| Formula | Case | Method | Remark | Result |
|---|---|---|---|---|
| O vacancy near the interface of HfO₂/SiO₂ on the Si(001) substrate | 3.6 Å from the second SiO₂/HfO₂ interface, numbered 3, into amorphous HfO₂, 3 Hf bonded | r2SCAN | one site in one model; not converged with the cell's size; a lower structure may be missing; the same calculation in HSE06 missed its lab check | transition level above valence band of Si (+2/0) 0.32 eV |
| N on O's site near the interface of SiO2 on Si(001) | 1.3 Å from interface 2 in a-SiO₂, coordinated by 2 Si | HSE06 | one site in one model; one charge is only metastable; includes a wider rearrangement of the stack; this method missed its lab check | transition level above valence band of Si (+1/0) -0.36 eV; transition level below conduction band of Si (+1/0) 1.48 eV; transition level above valence band of amorphous SiO2 (+1/0) 3.48 eV; transition level below conduction band of amorphous SiO2 (+1/0) 3.99 eV; transition level above valence band of Si (0/-1) -0.26 eV; transition level below conduction band of Si (0/-1) 1.38 eV |
| oxygen–nitrogen-vacancy complex in the vicinity of the Si(001)–Si₃N₄ interface | distance from interface 1 into the amorphous Si₃N₄: 2.1 Å | r2SCAN | one site in one model; one charge is only metastable; includes a wider rearrangement of the stack; the defect moves or rebonds away from this site; the same calculation in HSE06 missed its lab check | transition level above valence band of Si (0/-1) -0.74 eV |
| V_Si near the HfO₂/Si(001) interface | 4.6 Å into the Si from interface 2, the lower (001) face of Si against HfO2, at a site bonded to 4 Si | HSE06 | one site in one model; one charge is only metastable; this method missed its lab check | transition level above valence band of Si (+2/+1) -0.14 eV; transition level below conduction band of Si (+2/+1) 1.26 eV; transition level above valence band of amorphous HfO2 (+2/+1) 2.68 eV; transition level below conduction band of amorphous HfO2 (+2/+1) 2.88 eV; transition level above valence band of Si (+2/0) -0.14 eV; transition level below conduction band of Si (+2/0) 1.26 eV |
| interstitial Si near the interface of Si4O5N2 on Si(001) | bonded to 5 Si (charge +2) or 4 Si (charge -1), 1.6 Å into Si from interface 1 | HISS | one site in one model; the defect moves or rebonds away from this site; the same calculation in HSE06 missed its lab check | transition level above valence band of Si (+1/0) 0.52 eV |
| interstitial hydrogen near the interface between Al₂O₃ and Si(001) | 0.2 Å into the amorphous Al2O3 from interface 1, the upper (001) face of Si against Al2O3, bonded to 1 O at charge +1, bonded to 1 Si at charge -1 | r2SCAN | one site in one model; a metastable level in HSE06; its rebonding leaves an atom further out short of a bond; the same calculation in HSE06 missed its lab check | transition level above valence band of Si (0/-1) 0.29 eV |